When Pb3ZrTi2O9 [Pm] (+0.8% strain applied along the [001] axis) is calculated with B3LYP, the calculated smallest direct gap is 3.856 eV.